DFT results

| Compound | System | Theory | Remark | Result |
|---|---|---|---|---|
| an O vacancy holding two H in amorphous In2O3 | 6 sampled sites that can trap electrons, Fermi level at the conduction band minimum | HSE06 (relaxed in HSE06) | a learned potential made the glass; not checked against measurements | proportion of sites with equilibrium charge state +2 100 % |
| sapphire (aluminium oxide) | Ti$_{i}$ | HSE06 | a lower state may be missing; a further charge may be stable; this method missed its lab check | lower end of the stable charge-state range 0.00 e |